With RPBE//rev-vdW-DF2, we obtain for the reaction Rh(hfac)(CO)2* → Rh(hfac)(CO)* + CO* on Rh(111) (hfac: hexafluoroacetylacetonate) a transition-state energy relative to the adsorbed reactant of 0.27 eV and a TS energy vs. gas-phase reactant of -0.14 eV.
With RPBE//rev-vdW-DF2, we obtain for the elementary step MoO2F2* + * → MoO2F* + F* on Mo(321) (remark: it probably has a faster way to split) a transition-state energy relative to the adsorbed reactant of 0.20 eV and a TS energy vs. gas-phase reactant of -3.17 eV.
With RPBE//rev-vdW-DF2, we obtain for the reaction Ti(N(CH3)2)4* → Ti(CH3NCH2)(N(CH3)2)3* + H* on Si-terminated C54-TiSi2(111) precovered with 8.8 Si per nm² (1.82 nm² surface supercell) (remark: the barrier may be far too high, as the path may not begin at the reactant's lowest pose; the search may have missed a lower arrangement of the layer; the reactant is unbound in this method, so this means little) a transition-state energy relative to the adsorbed reactant of 1.04 eV.
With rev-vdW-DF2, we obtain for cleavage of iodine from surface-bound SiH3I, with SiH3 and I both staying adsorbed, on Mo3Si(110) terminated by silicon (remark: this method missed its lab check; it probably has a faster way to split) a transition-state energy relative to the adsorbed reactant of 0.05 eV and a TS energy vs. gas-phase reactant of -1.67 eV.
Calculations on H abstraction from N2H4* to give NH2NH* and H* on Ru(0001) bearing 1.3 PhEt per nm² (1.59 nm² cell, PhEt: ethylbenzene) with optB88-vdW//rev-vdW-DF2 (remark: the same calculation in rev-vdW-DF2 missed its lab check on clean surfaces' barriers) yield a transition-state energy relative to the adsorbed reactant of 0.88 eV and a reverse barrier height, E_b,rev, from products at infinite separation on the surface of 1.60 eV.
Calculations on TiI* -> Ti* + I* on TiN(100) terminated by both N and Ti with r2SCAN+rVV10//rev-vdW-DF2 (remark: the same calculation in rev-vdW-DF2 missed its lab check; the top lies below the separated reactants or products) yield a transition-state energy relative to the adsorbed reactant of 1.10 eV.
Calculations on *SiClF3 → *SiF3 + *Cl on the Ni/Si-terminated NiSi(111) facet with optB88-vdW//rev-vdW-DF2 (remark: the same calculation in rev-vdW-DF2 missed its lab check) yield a transition-state energy relative to the adsorbed reactant of 0.50 eV and a TS energy vs. gas-phase reactant of 0.13 eV.
With r2SCAN+rVV10//rev-vdW-DF2, we obtain for the elementary step WCl5* + * → WCl4* + Cl* on W(110) (remark: the same calculation in rev-vdW-DF2 missed its lab check; it probably has a faster way to split) a transition-state energy relative to the adsorbed reactant of 0.07 eV and a TS energy vs. gas-phase reactant of -6.07 eV.
Calculations on COH* → OH* + C* on Al-terminated RuAl(100) with optB88-vdW//rev-vdW-DF2 (remark: the same calculation in rev-vdW-DF2 missed its lab check) yield a transition-state energy relative to the adsorbed reactant of 0.01 eV.
Calculations on the acac-release step BH2OC(CH3)(CHC(CH3)(O))* ⟶ acac* + BH2* at the Co(0001) surface (acac: acetylacetonate) with optB88-vdW//rev-vdW-DF2 (remark: the same calculation in rev-vdW-DF2 missed its lab check) yield a transition-state energy relative to the adsorbed reactant of 0.80 eV and a TS energy vs. gas-phase reactant of -0.67 eV.
With optB88-vdW//rev-vdW-DF2, we obtain for O2(ads) → 2 O(ads) on Ir(111) with 5.8 preadsorbed O atoms per nm² (1.03 nm² surface supercell) (remark: the same calculation in rev-vdW-DF2 missed its lab check on clean surfaces' barriers) a transition-state energy relative to the adsorbed reactant of 0.19 eV, a reverse barrier height, E_b,rev, from products at infinite separation on the surface of 1.97 eV and a TS energy shift, covered minus clean surface, gas-referenced of 0.35 eV.
With r2SCAN+rVV10//rev-vdW-DF2, we obtain for the reaction CoCp(CO)2* → Co(cyclo[CCHCHCHCH])(CO)2* + H* on Si-terminated CoSi2(111) precovered with 1.3 Co(Cp) per nm² (1.49 nm² surface supercell) (remark: the same calculation in rev-vdW-DF2 missed its lab check on clean surfaces' barriers; an adsorbed state may be short-lived) a transition-state energy relative to the adsorbed reactant of 0.76 eV.